Simulation summary

Crystal; Space group; Case; Functional; Remark; Result
ZrSi2 (zirconium disilicide); Cmcm, #63; Au_Si center, lowest-energy inequivalent site; r²SCAN; -; "partial charge on gold from Bader analysis -1.08 e; local magnetic moment on Au 0 μB; Ω_rel 3.6 Å3; shortest gold-silicon distance 2.59 Å; shortest gold-zirconium distance 2.91 Å"
aqueous reaction Si(OH)3-OH + H2PO4⁻ (Si–O bond scission); -; plus 3 explicit H2O, etchant conc. 1 M, proceeding associatively; ωB97M-V/SMD//B3LYP-D4; this method missed its lab check; "Gibbs energy of activation Δ‡G for TS1 measured from the isolated reactants (formation of the Si-O bond, 25 °C) 38.0 kJ/mol; Gibbs free energy of the first intermediate (adduct) relative to the separated reactants at 25 °C 36.0 kJ/mol; free energy at 25 °C of the second activated complex (2 hydrogen transfers) relative to the sum of the individual reactant free energies 58.2 kJ/mol; Gibbs free energy of the second intermediate (adduct) relative to the separated reactants at 25 °C 47.6 kJ/mol; Int3 adduct free energy vs. free reactants (25 °C) 45.2 kJ/mol"
Si0.5Ge0.5(100)-(2×1), with one H on each dimer atom; -; etch step (*Ge)(*Si)(*SiH)GeF + HF(g) + H2O(g) → (*Ge)(*Si)GeF2 + *SiH2 + H2O(g) (HF breaking the Ge-Si dimer bond, with H2O as the proton's relay), at the Ge that starts bonded to F at 1.77, Si at 2.40, Si at 2.46 and Ge at 2.44 Å, whose 2.46 Å bond breaks, 1.22 nm² cell; RPBE//r2SCAN+rVV10; "not checked against measurements; one random arrangement of the alloy"; "coadsorption energy E_coads of both reactant molecules (negative = bound) -0.43 eV; energy of reaction for infinitely separated reactants and products -0.28 eV; energy of reaction from infinitely separated reactants to surface-bound products prior to desorption -0.23 eV; energy required to desorb the volatile reaction product -0.05 eV"
monoclinic ZrO2; P21/c; Te on O's site, charge +1, spin 1/2, on the O site with 3 Zr at a mean 2.09 Å, about C1 symmetry; PBEsol on HSE06 geometries; this charge is never the stable one; "total spin-up minus spin-down population of the O atoms 0.43 electrons; total spin-up minus spin-down population of the Te atoms 0.40 electrons; total spin-up minus spin-down population of the Zr atoms 0.16 electrons"
amorphous InGaZnO4 of low density (4.75 g/cm³); -; "O atom (neighbours Ga at 1.83 Å (which has 4 O), Zn at 1.96 Å (4 O), In at 2.18 Å (3 O); 3.1 Å from the defect) at an O vacancy holding one H (charge 0; as H on metal; the missing O was bonded to 2 In and 1 Zn; nearest metals In at 2.1 Å, Zn at 2.5 Å, In at 2.5 Å, Zn at 2.6 Å and Zn at 3.7 Å)"; LAK on r2SCAN geometries; "a learned potential made the glass; this form is never the stable one in HSE06"; "s-projected atomic spin population (PAW sphere) 0.008 electrons; p spin population ρp inside the atom's PAW sphere 0.063 electrons"
NiSi2; Fm-3m; Zn migration by the vacancy mechanism, on Si's site, paired with a vacancy of Si; optB86b-vdW on r2SCAN geometries; "the same calculation in r2SCAN missed its lab check; an upper bound"; Q at fixed vacancy concentration 1.39 eV
diamond cubic silicon; Fd-3m, #227; (H_i–S_Si) defect complex, charge 0, spin 1/2, about C3v symmetry, nucleus: Si with 4 Si at 2.35 to 2.36 Å, 3.86 Å from the atom with the most spin, mean of 3 alike; HSE06; the cell is far too small for this state; "local spin population from Voronoi analysis 0.009 electrons; s-projected spin magnetization within the atom's PAW sphere 0.002 electrons; p contribution to the site's PAW-sphere spin magnetisation 0.001 electrons"
Hf impurity at the bcc-Mo Σ19(116)[1-10] STGB; -; one segregated atom for every 0.61 nm² of boundary; PBEsol; only its sign in r2SCAN was checked against measurements; change in ideal work of separation per segregant atom, Rice-Wang thermodynamic model, segregant remaining at its as-fractured site (negative if embrittling) 0.71 eV
(101)-oriented alpha-cristobalite SiO2 with 4.9 Q3 Si-OH surface sites per nm²; -; "band of the antisymmetric N-C stretch of CH3 bonded to N (mixed with the rock of CH3 bonded to N; one mode per cell) at the reacting site before the step O-Hf(C5H5)(NMe2)(OH)* + H2O → O-Hf(C5H5)(OH)2* + HNMe2 (earlier: HfCp(NMe2)3 binds at O-H and loses NMe2 as HNMe2, then H2O replaces the grafted group's NMe2 with OH, releasing HNMe2), in-plane cell area of 1.6 nm²"; PBEsol; not checked against measurements; infrared intensity per cell for polarization perpendicular to the surface 3.5 km/mol
GaF3(01-12), fivefold site; -; reaction Ga* + 3 F* + 3 Htfac(g) → Ga vacancy + Ga(tfac)3(g) + 3 HF(g) (tfac = trifluoroacetylacetonate) at a top Ga atom (originally bonded to 5 F), surface area of 2.01 nm² per cell; ωB97M-V//r2SCAN+rVV10; r2SCAN+rVV10 missed its lab check on which materials etch; ΔE_overall per atom removed 3.02 eV
amorphous 1:4:1 indium-gallium-zinc oxide; -; "In atom (with a share of the trapped electrons; neighbours O at 2.19, 2.22, 2.23, 2.37 and 2.49 Å; nearest metal Zn at 2.61 Å; 3.01 Å from the defect) at interstitial H (charge -1; as a hydroxyl; nearest metals Ga at 2.2 Å, Ga at 2.7 Å, Ga at 2.7 Å, Ga at 2.8 Å and In at 3.0 Å)"; r²SCAN; "such values missed their lab check, which had only other elements; a learned potential made the glass; metals trap two of the electrons, and in HSE06 such forms are almost never as stable as charge +1; includes a lasting rearrangement of the glass"; "C_Q (e²qQ/h) of ¹¹⁵In -325 MHz; quadrupolar asymmetry 0.47"
amorphous HfO2 with a surface fluorine density of 6.7 nm⁻²; -; W atom (bonded to 6 F, and to O of the surface) of intact adsorbed WF6, θ = 0.84 nm⁻²; r2SCAN on r2SCAN+rVV10 geometries; "one small patch, and a learned potential made the glass; the surface is metastable, as it has a lower form; a bond of the surface opens"; ground-state q_Bader(W) 3.30 e
C (carbon); Fd-3m, #227; (V_C–Be_C) defect complex, charge -1, spin 1/2, about Cs symmetry, nucleus: C with 4 C at 1.51 to 1.55 Å, 1.51 Å from the atom with the most spin; r2SCAN on HSE06 geometries; in a test radical the isotropic part was over 25% off the all-electron value; "¹³C Fermi contact term a -17.9 MHz; axial component b of the carbon-13 hyperfine tensor (A∥ = a + 2b) 1.04 MHz"
wurtzite gallium(III) nitride; -; (S_N–Li_Ga) defect complex, ground-state configuration in each charge state; HSEsol; not checked against measurements; "defect relaxation volume for q = 0 11.2 Å3; rate of change of formation energy with (001) in-plane biaxial tensile strain at charge 0 -255 meV/%; dE_f/dε for uniaxial stress ∥ [100] (ε > 0 in tension, q = 0, min. over orientations) -99 meV/%; dE_f/dε for uniaxial stress ∥ [100] (ε > 0 in tension, q = 0, max. over orientations) -79 meV/%"
the reaction SiF* + H* → HF* + Si* on Rh(100); -; -; optB88-vdW//rev-vdW-DF2; the same calculation in rev-vdW-DF2 missed its lab check; energy barrier measured from the isolated adsorbed reactants 2.19 eV
bare Ta(110); -; "O atom (in C5H12AlO; bonded to C and Al, and to 2 Ta of the surface) of reacted AlMe2(OiPr) (split into C5H12AlO (on Ta) and H (on Ta)), coverage 0.81 per nm²"; r2SCAN ΔSCF on r2SCAN+rVV10 geometries; "not checked against measurements; other products may be lower"; "core-level O 1s binding-energy shift (relative to O bonded to C and Al in gaseous AlMe2(OiPr), after adding the adsorbate-free surface's work function) 0.28 eV; initial-state part of the O 1s shift (relative to O bonded to C and Al in gaseous AlMe2(OiPr), after adding the adsorbate-free surface's work function) 3.09 eV; final-state (screening) part of the O 1s shift (relative to O bonded to C and Al in gaseous AlMe2(OiPr), after adding the adsorbate-free surface's work function) -2.81 eV"